Formula	Symmetry	Theory	Result
BiS₆Sc₃	Pnma, no. 62	r2SCAN+rVV10	electron mass in the lightest direction 1.13 mₑ; electron mass in the heaviest direction 5.08 mₑ; electrons' distance to the next band at their edge 0.00 eV; electrons' least distance to the next band, among the states near their edge 0.00 eV; distance from the electrons' edge to the other spin's 0.00 eV; hole mass in the lightest direction 0.91 mₑ
HfN₄Zr₂	Pnma, no. 62	a calculation of effective masses (r2SCAN on HSE06's structure, without spin-orbit coupling)	electron mass in the lightest direction 0.71 mₑ; electron mass in the heaviest direction 6.51 mₑ; density-of-states mass of the electrons 3.66 mₑ; electrons' distance to the next band at their edge 0.13 eV; electrons' least distance to the next band, among the states near their edge 0.00 eV; distance from the electrons' edge to the other spin's 0.00 eV
Mn₄O₉Ta₂	P3̄c1, no. 165	r2SCAN+U	electron mass in the lightest direction 1.13 mₑ; electron mass in the heaviest direction 1.28 mₑ; electrons' distance to the next band at their edge 0.50 eV; electrons' least distance to the next band, among the states near their edge 0.16 eV; distance from the electrons' edge to the other spin's 0.00 eV; hole mass in the lightest direction 5.17 mₑ
IrO₆Sc₃	R3̄, no. 148	r2SCAN meta-GGA	electron mass in the lightest direction 3.43 mₑ; electron mass in the heaviest direction 5.07 mₑ; electrons' distance to the next band at their edge 0.34 eV; electrons' least distance to the next band, among the states near their edge 0.00 eV; distance from the electrons' edge to the other spin's 0.00 eV; hole mass in the lightest direction 3.44 mₑ
N₂W	P6₄22, no. 181	r2SCAN meta-GGA	electron mass in the lightest direction 0.27 mₑ; electron mass in the heaviest direction 0.45 mₑ; electrons' distance to the next band at their edge 1.58 eV; electrons' least distance to the next band, among the states near their edge 1.27 eV; distance from the electrons' edge to the other spin's 0.00 eV; hole mass in the lightest direction 0.67 mₑ
pyrophanite (MnO₃Ti)	R3̄, no. 148	r2SCAN+U	electron mass in the lightest direction 3.58 mₑ; electron mass in the heaviest direction 9.68 mₑ; electrons' distance to the next band at their edge 0.28 eV; electrons' least distance to the next band, among the states near their edge 0.03 eV; distance from the electrons' edge to the other spin's 0.00 eV; hole mass in the lightest direction 3.92 mₑ
AlInO₃	P6₃/mmc, no. 194	r2SCAN meta-GGA	electron mass in the lightest direction 0.30 mₑ; electron mass in the heaviest direction 0.31 mₑ; electrons' distance to the next band at their edge 1.76 eV; electrons' least distance to the next band, among the states near their edge 1.45 eV; distance from the electrons' edge to the other spin's 0.00 eV; hole mass in the lightest direction 1.20 mₑ
Bi₂O₁₁Zr₄	C2/c, no. 15	r2SCAN meta-GGA	electron mass in the lightest direction 0.57 mₑ; electron mass in the heaviest direction 1.22 mₑ; electrons' distance to the next band at their edge 0.22 eV; electrons' least distance to the next band, among the states near their edge 0.03 eV; distance from the electrons' edge to the other spin's 0.00 eV; hole mass in the lightest direction 2.11 mₑ